Simulation summary

Task: estimate the TPSS result for W3Pd2GeSi3 (Fmm2, #42) (remark: doubtful: it includes the strain energy of another functional's geometry).
Answer: energy of mixing from WGeSi and WPdSi in the I4mm structure 154.4 meV/atom